Crystal	Space group	Theory	Result	lab value
Be2CuCo	P4/mmm, no. 123	r2SCAN meta-GGA	resistivity at 300 K 6.4 μΩ cm	-
HI3O8	P2_1/c, no. 14	r2SCAN+D4	density 5.20 g/cm³; energy above competing phases -5 meV/atom	-
LiHCl2	Pmn21	r2SCAN meta-GGA	energy of formation -1.31 eV per atom	-
NbH2 (niobium dihydride)	P6_3mc, no. 186	r2SCAN meta-GGA	highest vibration at Γ, without the longitudinal shift 1453 cm⁻¹; lowest optical vibration 117 cm⁻¹; frequency of H with the other atoms held 1205 cm⁻¹	-
CsPb7	R-3m	r2SCAN meta-GGA	volume 37.4 Å³ per atom	-
SbO2 (antimony dioxide)	Pnna, no. 52	r2SCAN+rVV10	calculated band gap 2.69 eV	SbO2 (phase not stated): optical gap 2.95 eV (UV spectroscopy)
RuNa2ONBr5	Pmn2_1, no. 31	r2SCAN+rVV10	density 3.73 g/cm³; energy above competing phases 67 meV/atom; cohesive energy 3.34 eV/atom	-
Cu2Sr2Cl	P-6m2, no. 187	r2SCAN meta-GGA	energy of formation -0.89 eV per atom	-
MgPt2ZnSn2	P-4m2	r2SCAN+rVV10	width of the hyperbolic range of photon energy 0.00 eV; chroma C* 44; lightness L* 89; redness a* -5; yellowness b* 44; least plasma energy over polarisations 6.72 eV	-
Ga3ZnLu	I-4m2, no. 119	r2SCAN meta-GGA	volume 17.9 Å³ per atom	-
Al2Ga2La	I4/mmm, no. 139	r2SCAN meta-GGA	energy of formation -0.55 eV per atom	-
Zn3CuLi2	P-3m1, no. 164	DFT (PBEsol)	mean linear thermal expansion at 300 K in the full quasi-harmonic approximation by PBEsol 32.2 10⁻⁶/K; share of the other modes' expansion at 300 K that stiffening modes cancel, by PBEsol 0.0 %	-